Computed values

Within r2SCAN ΔSCF on r2SCAN+rVV10 geometries, a C atom (bonded to H, 2 C and Ir; C-C 1.44 to 1.52 Å, C-Ir 2.13 Å; one of 2 alike) of gaseous (1,3-cyclohexadiene)(methylcyclopentadienyl)iridium (Ir(MeCp)(chd)) (free molecule) (remark: its lab check passed, but lacked some of these elements) is found to have a C 1s binding energy (referenced to the vacuum level, calibrated to one measured line) of 289.46 eV, a C 1s BE shift from C with 4 bonded H neighbors in CH4 vapor of -1.38 eV, an initial-state contribution to the C 1s core-level shift relative to C bonded to 4 H in gas-phase CH4 of 0.51 eV and a C 1s core-level shift minus its initial-state part, relative to C bonded to 4 H in gas-phase CH4 of -1.89 eV.

Within detailed balance with unit sticking on RPBE//rev-vdW-DF2, adsorbed C2H2 on Si-terminated NiSi2(111) (remark: the same calculation in rev-vdW-DF2 missed its lab check on binding energies) is found to have a log10(kd/s⁻¹) for desorption at 200 °C of 4.4, a log10(kd/s⁻¹) for desorption at 300 °C of 6.7 and a log10(kd/s⁻¹) for desorption at 400 °C of 8.2.

Within ωB97M-V//ωB97X-D3(BJ), the gas-phase dissociation StBu⁺ (rearranged) → (CH3)2CS + CH3⁺ (parent molecule: tert-butanethiyl radical) (remark: not checked against measurements) is found to have a dissociation energy D_0 of 4.78 eV.

Within HSE06-D3//r2SCAN+rVV10, HF adsorbed on Si(111)-(1×1)-H with monolayer H termination of the top Si atoms (intact molecule, surface coverage 0.87 nm^-2) (remark: not checked against measurements) is found to have an adsorption energy, defined as E(adsorbate/surface) − E(surface) − E(free adsorbate) of -0.13 eV.